When the gas-phase insertion NiCl2 + SiHCl → Ni(SiHCl2)Cl is calculated with r2SCAN-D4//ωB97X-D3(BJ) (remark: the same calculation in ωB97M-V missed its lab check on transition metals' reaction enthalpies; an atom bridges the metal and another atom in the product), the H(products) − H(reactants) at 298 K is -223.0 kJ mol⁻¹. When the gas-phase formation of MoO2(C2H5)2 and Zn(C2H5)Cl from MoO2(C2H5)Cl and Zn(C2H5)2 via ligand exchange is calculated with CCSD(T)//ωB97X-D3(BJ) (remark: not checked against measurements), the H(products) − H(reactants) at 298 K is -21.2 kJ mol⁻¹. When the gas-phase formation of TiH3F and AlH2F from TiH2F2 and AlH3 via ligand exchange is calculated with r2SCAN-D4//ωB97X-D3(BJ) (remark: not checked against measurements), the H(products) − H(reactants) at 298 K is 53.4 kJ mol⁻¹. When the gas-phase formation of MoHF4 and SiHCl2F from MoF5 and SiH2Cl2 via ligand exchange is calculated with ωB97M-V//ωB97X-D3(BJ) (remark: not checked against measurements), the H(products) − H(reactants) at 298 K is -59.7 kJ mol⁻¹, the molar Gibbs energy change on reaction at 100 °C and a pressure of 1 bar is -60.4 kJ mol⁻¹, the molar Gibbs energy change on reaction at 200 °C and a pressure of 1 bar is -61.1 kJ mol⁻¹, the molar Gibbs energy change on reaction at 300 °C and a pressure of 1 bar is -61.8 kJ mol⁻¹ and the molar Gibbs energy change on reaction at 400 °C and a pressure of 1 bar is -62.6 kJ mol⁻¹.